First-principles data

Within DFT-r2SCAN, monoclinic AcPt₂Pb₂(100) surface (P2₁/m, monoclinic) is found to have a work function of 3.69 eV. Within DFT-PBE, the (111) surface of CaPb3 (Pm-3m) is found to have a surface energy of 0.42 J/m2.